Computed values

At the DFT (PBEsol) level, monoclinic Zn4SbPN6 [Cm] shows a static dielectric constant of 12.2.
According to DFT (PBEsol), monoclinic rubidium aluminum gallium oxide Rb3AlGa2O6 [C2/m] has a static dielectric constant of 13.0.